Computed values

| Compound | Case | Theory | Remark | Thermochemical threshold energy at 0 K [eV] |
|---|---|---|---|---|
| Cl-loss channel forming Hf(GeH<sub>3</sub>)Cl<sub>2</sub>⁻ in DEA to gaseous Hf(GeH<sub>3</sub>)Cl<sub>3</sub> | - | PBE0-D3(BJ)//ωB97X-D3(BJ) | not checked against measurements; a ground state's spin is unsure | 3.99 |
| the gas-phase ion-pair formation e⁻ + LaH(vinyl)2 → La(vinyl)2⁺ + H⁻ + e⁻ | - | CCSD(T)//ωB97X-D3(BJ) | not checked against measurements | 7.05 |
| gas-phase dissociative electron attachment e⁻ + Zr(OtBu) → Zr⁻ + OtBu | - | r²SCAN-D4//ωB97X-D3(BJ) | not checked against measurements; an atom's spin-orbit lowering may be too small | 4.18 |
| gas-phase dissociative ionization e⁻ + GaMe2(NEt2) → GaMe(NEt2)⁺ + CH3 + 2 e⁻ | - | ωB97M-V//ωB97X-D3(BJ) | not checked against measurements | 8.94 |
| gas-phase dissociative electron attachment e⁻ + Ni(C2Me2)(CO)3 → Ni(CO)3⁻ + MeC≡CMe | C2Me2: 2-butyne | B2GP-PLYP-D3(BJ)//ωB97X-D3(BJ) | not checked against measurements; spin-contaminated | 0.16 |
| gas-phase ion-pair formation e⁻ + ZrMe(OMe) → Zr(OMe)⁺ + CH3⁻ + e⁻ | - | ωB97M-V//ωB97X-D3(BJ) | not checked against measurements; a ground state's spin is unsure | 8.71 |
| F-loss channel forming TiF<sub>3</sub>(C<sub>2</sub>H<sub>4</sub>)⁻ in DEA to gaseous TiF<sub>4</sub>(C<sub>2</sub>H<sub>4</sub>) | - | PBE0-D3(BJ)//ωB97X-D3(BJ) | not checked against measurements | 3.21 |
| electron-impact ion-pair formation from gas-phase CF<sub>2</sub>Cl giving CF<sub>2</sub>⁺ and Cl⁻ | - | CCSD(T)//ωB97X-D3(BJ) | not checked against measurements | 9.86 |
| the gas-phase dissociative ionization e⁻ + BH2(CF3) → BH(CF3)⁺ + H + 2 e⁻ | - | PBE0-D3(BJ)//ωB97X-D3(BJ) | not checked against measurements | 13.34 |
| the gas-phase dissociative electron attachment e⁻ + WHCl3 → WHCl2⁻ + Cl | - | ωB97M-V//ωB97X-D3(BJ) | not checked against measurements | 2.49 |
| the gas-phase dissociative ionization e⁻ + ZrS2 → ZrS⁺ + S + 2 e⁻ | - | PBE0-D3(BJ)//ωB97X-D3(BJ) | not checked against measurements | 11.96 |
| dissociative electron capture by CoF to give Co + F⁻ in the gas phase | - | r²SCAN-D4//ωB97X-D3(BJ) | not checked against measurements; a ground state's spin is unsure | 1.41 |
| the gas-phase dissociative ionization e⁻ + CH2=C=O → CH2C⁺ + O + 2 e⁻ | parent molecule: ketene | B2GP-PLYP-D3(BJ)//ωB97X-D3(BJ) | this method's mean absolute error is over its lab check's limit | 18.58 |
| gas-phase dissociative ionization e⁻ + VO(OMe) → VO + OCH3⁺ (rearranged) + 2 e⁻ | - | PBE0-D3(BJ)//ωB97X-D3(BJ) | not checked against measurements | 11.08 |
| electron-impact ion-pair formation from gas-phase TaO<sub>2</sub>F giving TaOF⁺ and O⁻ | - | PBE0-D3(BJ)//ωB97X-D3(BJ) | not checked against measurements | 13.43 |
| gas-phase dissociative electron attachment e⁻ + Ti(SiH3)(OMe)3 → Ti(OMe)3⁻ + SiH3 | - | PBE0-D3(BJ)//ωB97X-D3(BJ) | not checked against measurements | 2.09 |
| NCO⁻ formation from Si(NCO)<sub>4</sub> by gas-phase DEA with loss of neutral Si(NCO)<sub>3</sub> | - | ωB97M-V//ωB97X-D3(BJ) | not checked against measurements | 1.89 |
| gas-phase ion-pair formation e⁻ + SnCpMe3 → SnCpMe2⁺ + CH3⁻ + e⁻ | - | B2GP-PLYP-D3(BJ)//ωB97X-D3(BJ) | not checked against measurements | 8.74 |
| I-loss channel forming CFI<sub>2</sub>⁻ in DEA to gaseous CFI<sub>3</sub> | - | PBE0-D3(BJ)//ωB97X-D3(BJ) | not checked against measurements | -0.62 |
| gas-phase dissociative ionization e⁻ + AlCl2(NMe2) → AlCl2 + NMe2⁺ + 2 e⁻ | - | B2GP-PLYP-D3(BJ)//ωB97X-D3(BJ) | not checked against measurements; a ground state's spin is unsure; the ion is taken intact, though it has a lower isomer | 12.82 |
| gas-phase ion-pair formation e⁻ + Rh(PMe3) → Rh⁻ + PMe3⁺ + e⁻ | - | ωB97M-V//ωB97X-D3(BJ) | not checked against measurements; an atom's spin-orbit lowering may be too small | 9.01 |
| gas-phase dissociative electron attachment e⁻ + Ta(O)Me2 → Ta(O)Me + CH3⁻ | - | PBE0-D3(BJ)//ωB97X-D3(BJ) | not checked against measurements | 3.43 |
| the gas-phase dissociative electron attachment e⁻ + Zn(allyl)Cl → Zn(allyl) + Cl⁻ | - | B2GP-PLYP-D3(BJ)//ωB97X-D3(BJ) | not checked against measurements | 0.98 |
| gas-phase dissociative ionization e⁻ + GaMe(OH) → Ga(OH) + CH3⁺ + 2 e⁻ | - | CCSD(T)//ωB97X-D3(BJ) | not checked against measurements | 10.67 |